Computed values

Q: What does revPBE give for cadmium manganite (CdMn2O4) in Fddd, No. 70 (remark: doubtful: it includes the strain energy of another functional's geometry)?
A: The formation energy per atom is -1.4 eV/atom.

Task: estimate the DFT-r2SCAN result for TaW3Se4Te4 in P3m1 (remark: doubtful: it includes the strain energy of another functional's geometry).
Answer: formation energy per atom -0.4 eV/atom

Q: What does PET-MAD-S 1.6 (machine-learned potential) give for TaW2Mo2C5 in P-6m2 (P-6m2 order with 13% unlike pairs)?
A: The formation energy per atom is -0.2 eV/atom.

Task: estimate the PET-OMAD-S (machine-learned potential) result for LuSnAlC2 in P-4m2, No. 115.
Answer: formation energy per atom 0.8 eV/atom

Task: estimate the DFT-PBE result for Al5P3As2 in R3m, No. 160.
Answer: formation energy per atom -0.6 eV/atom

Task: estimate the rev-vdW-DF2 result for TiPbCSn in P3m1, No. 156.
Answer: formation energy per atom 0.8 eV/atom

Q: What does PET-OMat-S (machine-learned potential) give for Pt8PI in P-4 (remark: doubtful: it relaxed to a cell whose proportions differ from the given one's by over 8%)?
A: The formation energy per atom is 0.1 eV/atom.

Q: What does SevenNet-0 (machine-learned potential) give for CdZnS2 in P-4m2, No. 115?
A: The formation energy per atom is -0.7 eV/atom.